Simulation summary

When orthorhombic Rh2Nb (space group Cmcm, orthorhombic) is calculated with r2SCAN, the lowest optical phonon at the zone centre (negative if imaginary) is 78.54 cm⁻¹.